Crystal  Symmetry  Case  Method  Remark  Formation enthalpy [eV]
wurtzite InAs  P63mc  neutral O interstitial, 36-atom cell, As-rich  DFT-PBE  doubtful: it includes the strain energy of another functional's geometry  -0.41